Simulation summary

CuCrHfS4 [Imma], (011) surface, ending in half a plane of Cr over Cu, from the bulk band edges
functional: r2SCAN meta-GGA
E<sub>vac</sub> − E<sub>CBM</sub>: 4.38 eV

LaSeCl [Pnma], (100) surface, ending in Se over Cl, from the bulk band edges
functional: r2SCAN+rVV10
E<sub>vac</sub> − E<sub>CBM</sub>: 5.05 eV

BaZr(BO<sub>3</sub>)<sub>2</sub> (01-12) [No. 167], top layer O, then half a plane of Ba and B, from the bulk band edges
functional: HSE06 hybrid DFT
E<sub>vac</sub> − E<sub>CBM</sub>: 1.12 eV

Ca<sub>2</sub>(O<sub>2</sub>)F<sub>2</sub> (001) [No. 12], top layer F, then Ca, from the bulk band edges
functional: HSE06 hybrid DFT
E<sub>vac</sub> − E<sub>CBM</sub>: 0.60 eV

BaGa4O7 [P63/m], (0001) surface, ending in BaO over Ga, from the bulk band edges
functional: HSE06 hybrid DFT
E<sub>vac</sub> − E<sub>CBM</sub>: 0.43 eV

Ag<sub>3</sub>VSe<sub>2</sub>S<sub>2</sub> (201) [No. 35], top layer Se, then Se and 3 Ag, from the bulk band edges
functional: r2SCAN+rVV10
E<sub>vac</sub> − E<sub>CBM</sub>: 4.94 eV

GeSiS<sub>3</sub> (010) [No. 14], top layer S, then Ge, from the bulk band edges
functional: HSE06 hybrid DFT
E<sub>vac</sub> − E<sub>CBM</sub>: 3.77 eV

C<sub>18</sub>H<sub>16</sub>CdN<sub>14</sub>O<sub>2</sub> (01-1) [No. 2], top layer H<sub>2</sub>N, then HN, from the bulk band edges
functional: HSE06 hybrid DFT
E<sub>vac</sub> − E<sub>CBM</sub>: 2.43 eV

CsCeSiS<sub>4</sub> (110) [No. 62], top layer S (out of 3 S), then Cs, 2 S (out of 3 S), Si, CeS, CeS, Si and 3 S, from the bulk band edges
functional: r2SCAN+rVV10
E<sub>vac</sub> − E<sub>CBM</sub>: 3.20 eV

BaGaAlTe<sub>4</sub> (110) [No. 125], top layer half a plane of Ba, then Te, from the bulk band edges
functional: HSE06 hybrid DFT
E<sub>vac</sub> − E<sub>CBM</sub>: 2.54 eV

SrAs<sub>2</sub>O<sub>6</sub> (10-10) [No. 162], top layer 2 O, then As, from the bulk band edges
functional: r2SCAN meta-GGA
E<sub>vac</sub> − E<sub>CBM</sub>: 4.56 eV

chalcopyrite CuInS2 [I-42d], (101) surface, ending in Cu over S, from the bulk band edges
functional: HSE06 hybrid DFT
E<sub>vac</sub> − E<sub>CBM</sub>: 4.69 eV
measured: CuInS2 (chalcopyrite, I-42d): electron affinity 4.04 eV

MgZn3S4 [P-43m], (110) surface, ending in MgZnS2 over Zn2S2, from the bulk band edges
functional: r2SCAN meta-GGA
E<sub>vac</sub> − E<sub>CBM</sub>: 3.32 eV

Ca<sub>2</sub>PtO<sub>4</sub> (100) [No. 55], top layer O, then O and Ca, from the bulk band edges
functional: HSE06 hybrid DFT
E<sub>vac</sub> − E<sub>CBM</sub>: 3.01 eV

cubic Zn<sub>2</sub>Ti<sub>3</sub>O<sub>8</sub> (110), top layer half a plane of Ti<sub>2</sub>O<sub>4</sub>, then 2 O, from the bulk band edges
functional: HSE06 hybrid DFT
E<sub>vac</sub> − E<sub>CBM</sub>: 4.57 eV

CrN (011) [No. 71], top layer half a plane of Cr, then N, from the bulk band edges
functional: r2SCAN meta-GGA
E<sub>vac</sub> − E<sub>CBM</sub>: 3.95 eV

CuSeO<sub>3</sub> (001) [No. 2], top layer half a plane of Cu, then SeO, from the bulk band edges
functional: r2SCAN meta-GGA
E<sub>vac</sub> − E<sub>CBM</sub>: 4.84 eV

Ba<sub>3</sub>(AsO<sub>4</sub>)<sub>2</sub> (10-11) [No. 166], top layer half a plane of Ba, then Ba and O, from the bulk band edges
functional: HSE06 hybrid DFT
E<sub>vac</sub> − E<sub>CBM</sub>: -0.68 eV

Ag<sub>3</sub>NSeO<sub>3</sub> (0001) [No. 161], top layer half a plane of Ag, then Se, from the bulk band edges
functional: HSE06 hybrid DFT
E<sub>vac</sub> − E<sub>CBM</sub>: 4.35 eV

BiMg<sub>2</sub>O<sub>2</sub>(PO<sub>4</sub>) [No. 63], (010) face, top layer 2 O, then P, from the bulk band edges
functional: r2SCAN meta-GGA
E<sub>vac</sub> − E<sub>CBM</sub>: 4.18 eV

Ba<sub>3</sub>Gd<sub>4</sub>O<sub>9</sub> (0001) [No. 155], top layer Gd, then 3 O, from the bulk band edges
functional: r2SCAN meta-GGA
E<sub>vac</sub> − E<sub>CBM</sub>: -1.38 eV

Sr2Sb2O5 [Pnma], (100) surface, ending in O over 2 Sb, from the bulk band edges
functional: r2SCAN meta-GGA
E<sub>vac</sub> − E<sub>CBM</sub>: 2.68 eV

Y2IrO6 [P21/c], (010) surface, ending in O over O and Y, from the bulk band edges
functional: r2SCAN meta-GGA
E<sub>vac</sub> − E<sub>CBM</sub>: 5.50 eV

Ba2V3O9 [P21], (001) surface, ending in O over BaO, from the bulk band edges
functional: r2SCAN meta-GGA
E<sub>vac</sub> − E<sub>CBM</sub>: 3.53 eV